Simulation summary

ordered W0.5Mo0.5Si2 [Cmmm, no. 65], (100) surface, 6.8 Å thick film / GGA-PBE / average nearest-neighbor distance: 2.557 angstrom / distance between the top and bottom atomic planes of the slab: 4.597 angstrom / separation of the closest pair of atoms: 2.525 angstrom
NbP (niobium phosphide) [I4_1md, no. 109], (110) surface, 10.6 Å thick film / GGA-PBEsol / average nearest-neighbor distance: 2.466 angstrom / distance between the top and bottom atomic planes of the slab: 9.469 angstrom / separation of the closest pair of atoms: 2.373 angstrom
N6NbTa5 [P-62m, no. 189], (10-10) surface, 9.0 Å thick film / GGA-PBEsol / average nearest-neighbor distance: 2.024 angstrom / distance between the top and bottom atomic planes of the slab: 8.101 angstrom / separation of the closest pair of atoms: 1.944 angstrom
ordered Ge0.5Si0.5O2 [Cmmm, no. 65], (100) surface, 12.3 Å thick film / GGA-PBE / average nearest-neighbor distance: 1.782 angstrom / distance between the top and bottom atomic planes of the slab: 11.86 angstrom / separation of the closest pair of atoms: 1.699 angstrom
Ga2AlAsSb2 [Imm2], (010) surface, 8.6 Å film / GGA-PBE / average nearest-neighbor distance: 2.582 angstrom / distance between the top and bottom atomic planes of the slab: 7.085 angstrom / separation of the closest pair of atoms: 2.475 angstrom
Bi2Sb4Se9, 2D sheet / GGA-PBEsol / average nearest-neighbor distance: 2.822 angstrom / vertical height h between the lowest and highest atoms: 6.891 angstrom / a-axis lattice constant: 6.998 angstrom / b-axis length: 12.12 angstrom / average distance from Bi to its 6 nearest neighbors: 2.945 angstrom / average distance from Sb to its 6 nearest neighbors: 2.880 angstrom
MnP-type chromium arsenide, (010) surface, 3.6 Å thick film / GGA-PBE / average nearest-neighbor distance: 2.444 angstrom / distance between the top and bottom atomic planes of the slab: 2.454 angstrom / separation of the closest pair of atoms: 2.444 angstrom
Au3AgIn [P3m1], (11-20) surface, 9.2 Å film / GGA-PBE / average nearest-neighbor distance: 2.788 angstrom / distance between the top and bottom atomic planes of the slab: 6.979 angstrom / separation of the closest pair of atoms: 2.745 angstrom
C5Ta4V [Immm, no. 71], (010) surface, 6.6 Å thick film / GGA-PBEsol / average nearest-neighbor distance: 2.120 angstrom / distance between the top and bottom atomic planes of the slab: 4.593 angstrom / separation of the closest pair of atoms: 1.968 angstrom
Sb2SrZn2 [P-3m1, no. 164], (11-20) surface, 9.0 Å thick film / GGA-PBEsol / average nearest-neighbor distance: 2.769 angstrom / distance between the top and bottom atomic planes of the slab: 7.164 angstrom / separation of the closest pair of atoms: 2.622 angstrom
alpha-titanium [P6_3/mmc, no. 194], (0001) surface, 6.8 Å thick film / DFT-LDA / average nearest-neighbor distance: 2.731 angstrom / distance between the top and bottom atomic planes of the slab: 4.349 angstrom / separation of the closest pair of atoms: 2.731 angstrom
ZrS2 (zirconium disulfide) [P2_1/c, no. 14], (010) surface, 9.5 Å thick film / GGA-PBEsol / average nearest-neighbor distance: 2.451 angstrom / distance between the top and bottom atomic planes of the slab: 8.204 angstrom / separation of the closest pair of atoms: 2.338 angstrom